DFT results

At the DD-r2SCAN level, an Al–Sn defect pair (Al_Si–Sn_Si) in Si-I (lowest-energy configuration for each charge state) (remark: the pair may not be bound) shows a lowest principal value of the elastic dipole (positive if it expands the crystal) (charge -1, Fermi level at the valence band top) of 9.8 eV, a middle principal value of the elastic dipole (positive if it expands the crystal) (charge -1, Fermi level at the valence band top) of 10.4 eV and a highest principal value of the elastic dipole (positive if it expands the crystal) (charge -1, Fermi level at the valence band top) of 10.4 eV.

According to DFT-r2SCAN, N on O's site in amorphous In-Zn oxide (In:Zn = 1:5) (at an O site originally bonded to Zn at 1.94 Å, In at 2.09 Å, In at 2.25 Å, Fermi level at the conduction band minimum, against ½N2 and ½O2) (remark: a learned potential made the glass; not checked against measurements, and a related check on crystals missed; a single hole may be bound too weakly; one site in one model; may include the glass's own relaxation) has a formation energy (charge 0) of 4.43 eV.